Calculated properties

When the reaction Ta(NtBu)(NMe2)3 → C10H26N4Ta* + H* (by C-H scission; Ta(NtBu)(NMe2)3 = (tert-butylimido)tris(dimethylamido)tantalum) at a full inhibitor layer of butanethiol (bound by BuSH → C4H9S* + ½ H2; 6.1 per nm²), less one molecule per cell, on clean Cu(111) surface (cell footprint 1.48 nm², gas pressure set to 10 Pa) is calculated with transition-state theory on r²SCAN+rVV10 (remark: not checked against measurements; a product has no bond to the surface, and might desorb; a surface atom is drawn up, over an unknown barrier; an unconfirmed saddle; its electronic state is in doubt; with estimated vibrations), the log10 kr (reverse reaction, kr in s⁻¹) at 250 °C is 1.3.

We ran transition-state theory on optB88-vdW//r²SCAN+rVV10 on the reaction Hf(NEtMe)4 → HfC12H32N4(H)* (in which the surface's O-H bond parts, with what it took from the surface in brackets; Hf(NEtMe)4 = tetrakis(ethylmethylamido)hafnium) at a full inhibitor layer of aniline (bound by aniline + OH* → C6H6N* + H2O; 4.2 per nm²), less one molecule per cell, on amorphous HfO2 with 6.7 OH per nm² (1.19 nm² cell, gas at 10 Pa) (remark: not checked against measurements; one patch of a glass that a learned potential made; with estimated vibrations) and found that its log10 kr (reverse reaction, kr in s⁻¹) at 250 °C is 9.1.

When the reaction [C8H17O3P]H* + MoCl5 → [C8H17O3P]MoCl4* + HCl at a full inhibitor layer of octylphosphonic acid (bound by OctPO3H2 → PC8H18O3* + ½ H2; 5.0 per nm²), less one molecule per cell, on bare TiN(100) (1.78 nm² cell, gas at 10 Pa) is calculated with transition-state theory on r²SCAN+rVV10 (remark: not checked against measurements; an unconfirmed saddle; each molecule is taken to wait as the bound ion; with estimated vibrations), the log10 kr (reverse reaction, kr in s⁻¹) at 400 °C is 7.8 and the decadic logarithm of the reaction probability per incident molecule at 400 °C is -2.8.

We ran transition-state theory on optB88-vdW//r²SCAN+rVV10 on the reaction HfI4 → HfI3* + I* at a full inhibitor layer of aniline (bound by aniline → C6H6N* + ½ H2; 2.7 per nm²), less one molecule per cell, on clean W(110) surface (cell footprint 1.48 nm², gas pressure set to 10 Pa) (remark: not checked against measurements; other bonds change too; with estimated vibrations) and found that its log10 kr (reverse reaction, kr in s⁻¹) at 250 °C is -0.2.

We ran transition-state theory on optB88-vdW//r²SCAN+rVV10 on the reaction C7H15F3NSi* → CH2* + C6H13F3NSi* at a full inhibitor layer of (dimethylamino)dimethyl(3,3,3-trifluoropropyl)silane (bound by SiMe2(C2H4CF3)(NMe2) → SiC7H15NF3* + ½ H2; 1.9 per nm²) on bare Ru(0001) (1.57 nm² cell) (remark: r2SCAN+rVV10 missed its lab check on layers' densities and losses; the products may lie far above their lowest places; with estimated vibrations) and found that its log10 kr (reverse reaction, kr in s⁻¹) at 250 °C is 8.4.

When the reaction O-H* + Hf(NMe2)4 → O-Hf(NMe2)3* + HNMe2 (Hf(NMe2)4 = tetrakis(dimethylamido)hafnium) at a full inhibitor layer of butylphosphonic acid (bound by BuPO3H2 → PC4H10O3* + H*; 2.8 per nm²), less one molecule per cell, on native oxide of Co metal (wurtzite CoO(0001) model, 5.7 bridging OH groups per nm²) (cell footprint 1.40 nm², gas pressure set to 10 Pa) is calculated with transition-state theory on rev-vdW-DF2//r²SCAN+rVV10 (remark: not checked against measurements; a product has no bond to the surface, and might desorb; from a constrained structure, not a true saddle; the true top may be higher; this method nearly closes the oxide's gap; with estimated vibrations), the log10 kr (reverse reaction, kr in s⁻¹) at 250 °C is 4.1.